Simulation summary

formula	space group	theory	result
CuTe2Cl	P2_1/c	r²SCAN+rVV10	44 component of the elastic stiffness tensor in Voigt notation 13.0 GPa; 55 component of the elastic stiffness tensor in Voigt notation 9.3 GPa; 66 component of the elastic stiffness tensor in Voigt notation 25.1 GPa; 15 component of the elastic stiffness tensor in Voigt notation 2.1 GPa; 25 component of the elastic stiffness tensor in Voigt notation -0.8 GPa; 35 component of the elastic stiffness tensor in Voigt notation -1.2 GPa
SrCuIn6	P4/mmm	DFT-r2SCAN	reflectance at 450 nm 70 %; reflectance at 550 nm 64 %; reflectance at 633 nm 66 %; reflectance at 650 nm 67 %
FeCo15Ni4	P4/mmm	DFT-r2SCAN	average volume per atom 10.8 Å³/atom
Cs2Li2HfS4	C2/m	DFT-r2SCAN	nearest-neighbour bond length d(Li–S) 2.35 Å; nearest-neighbour bond length d(Hf–S) 2.55 Å; nearest-neighbour bond length d(Cs–S) 3.52 Å
Ta2W3	P4/mmm	DFT-r2SCAN	real permittivity ε′ at 633 nm -3.6; imaginary part of the dielectric constant at a wavelength of 633 nm 19
MgAs2Se4	R-3m	r²SCAN+rVV10	nearest-neighbour bond length d(As–Se) 2.61 Å; nearest-neighbour bond length d(Mg–Se) 2.70 Å
BaCoS2	P2_1/m	DFT-r2SCAN	me* along b 1.6 m_e; conduction-band effective mass at 3° from the normal to the (001) plane 2.7 m_e; electron effective mass at 3° from the a axis 4.7 m_e
BaFe8As4	I4/m	DFT-r2SCAN	ΔHf -0.27 eV/atom
orthorhombic perovskite PrRhO3	-	r²SCAN shifted to the HSE06 gap	long-wavelength index of refraction 2.68; optical dielectric constant 7.19; index of refraction n for 589 nm light 3.01; double refraction at long wavelengths 0.099; birefringence Δn at 589 nm 0.158; direct absorption onset at α = 1 μm⁻¹ 2.46 eV
Ag4CdCl8	R-3	r²SCAN+rVV10	average volume per atom 23.5 Å³/atom
KPuTe4	P4/nbm	r²SCAN+rVV10 shifted to the HSE06 gap	no(589 nm) 4.02; index of refraction for c-polarized light (589 nm) 2.68
Ba5ZnIn4	P4/mmm	DFT-r2SCAN	5d-projected local density of states at the Fermi level per eV per barium atom 0.60; 3d-projected local density of states at the Fermi level per eV per zinc atom 0.004; 5s-projected local density of states at the Fermi level per eV per indium atom 0.043; 5p-projected local density of states at the Fermi level per eV per indium atom 0.93
Rb2LiRuCl6	P-3m1	r²SCAN+rVV10	ΔHf -1.73 eV/atom
Au3In2Ga	Cmcm	DFT-r2SCAN	spectral width of the indefinite-permittivity range 0.00 eV; mean imaginary dielectric constant ε₂ due to interband transitions at wavelengths of 800 to 2500 nm 42
FeCoIr6	P4/mmm	DFT-r2SCAN	iron 3d occupation number per atom 6.5; occupied Fe 3d band centre relative to EF -3.65 eV; cobalt 3d occupation number per atom 7.6; occupied Co 3d band centre relative to EF -2.93 eV; iridium 5d occupation number per atom 7.9; occupied Ir 5d band centre relative to EF -3.58 eV
Hf2ZrTiN	P4/mmm	DFT-r2SCAN	volume-specific absorption cross-section σ_abs/V of a small sphere in H₂O (400–700 nm) 14 μm²/μm³; volume-specific absorption cross-section σ_abs/V of a small sphere in H₂O (700–1350 nm) 5.8 μm²/μm³
Ba2PuO5(OH)	P1	r²SCAN+U	nearest-neighbour bond length d(O–H) 0.97 Å; nearest-neighbour bond length d(Pu–O) 1.90 Å; nearest-neighbour bond length d(Ba–O) 2.61 Å
KLiInI3	P2_1/m	r²SCAN+rVV10	computed band gap 3.02 eV
NaCePuCl6	P42nm	r²SCAN+U	avg. Bader vol. (Na) 9.6 Å3; avg. Bader vol. (Ce) 21.3 Å3; avg. Bader vol. (Pu) 23.8 Å3; avg. Bader vol. (Cl) 36.8 Å3
WPd12Sn3	P4/mmm	DFT-r2SCAN	magnetization 0.041 T; degree of spin polarisation at the Fermi energy 39 %
Zr2Co3Ga	P6_3/mmc	DFT-r2SCAN	11 component of the elastic stiffness tensor in Voigt notation 295 GPa; 12 component of the elastic stiffness tensor in Voigt notation 89.9 GPa; 13 component of the elastic stiffness tensor in Voigt notation 86.7 GPa; 33 component of the elastic stiffness tensor in Voigt notation 202 GPa; 44 component of the elastic stiffness tensor in Voigt notation 51.1 GPa
Ag3NpCl8	R-3m	r²SCAN+rVV10	4d-projected local density of states at the Fermi level per eV per silver atom 1.11; 6d-projected local density of states at the Fermi level per eV per neptunium atom 0.078; 5f-projected local density of states at the Fermi level per eV per neptunium atom 0.38; 3p-projected local density of states at the Fermi level per eV per chlorine atom 0.54
LaIr2SnAs	P4/nmm	DFT-r2SCAN	11 component of the elastic stiffness tensor in Voigt notation 233 GPa; 12 component of the elastic stiffness tensor in Voigt notation 94.2 GPa; 13 component of the elastic stiffness tensor in Voigt notation 110 GPa; 33 component of the elastic stiffness tensor in Voigt notation 223 GPa; 44 component of the elastic stiffness tensor in Voigt notation 49.0 GPa; 66 component of the elastic stiffness tensor in Voigt notation 53.3 GPa
Y3Cu4Ge2Si2	Immm	DFT-r2SCAN	germanium 4p occupation number per atom 3.1; occupied Ge 4p band centre relative to EF -2.77 eV; silicon 3p occupation number per atom 3.4; occupied Si 3p band centre relative to EF -3.09 eV
PdAg4Au4	I4/mmm	DFT-r2SCAN	ωp 6.41 eV; RMS Fermi velocity 10.7 ×10⁵ m/s; ρ0 × λ 13.6 ×10⁻¹⁶ Ω m²; plasma frequency along the direction where it is lowest 5.51 eV; largest principal value of ωp 6.82 eV; product of bulk resistivity and mean free path (ρ0λ) along the optimal axis 12.2 ×10⁻¹⁶ Ω m²
K2Tl3Br5	C2/m	r²SCAN+rVV10	hole mass 6° off the a-axis 1.2 m_e; hole effective mass at 6 degrees from the direction perpendicular to the ab plane 2.9 m_e; hole effective mass along b 4.1 m_e
C22H18Br4O4	C2/m	r²SCAN with spin–orbit coupling	spin-splitting energy ΔE (VB) 0.00 meV; α (VB spin splitting) 0.00 eV Å; CB spin splitting 0.00 meV; conduction-band spin-splitting coefficient α 0.00 eV Å
C20H12F4N2	P2_1/c	r²SCAN+rVV10	electron band mass 6.40 m_e
ordered Mg0.5Hg0.5Se	Cm	r²SCAN+rVV10	electron band mass 0.12 m_e
NbMnNiPt	Pmmm	DFT-r2SCAN	avg. Bader vol. (Nb) 13.1 Å3; avg. Bader vol. (Mn) 11.1 Å3; avg. Bader vol. (Ni) 12.3 Å3; avg. Bader vol. (Pt) 19.4 Å3
Na2CrV2Se6	C2/m	DFT-r2SCAN	(ρλ)_max (worst transport axis) 436 ×10⁻¹⁶ Ω m²; current spin polarization 88 %
Er2Cu(SO4)2(TeO3)2	P-1	r²SCAN+U	M_tot (excl. 4f) 0.00 μB per formula unit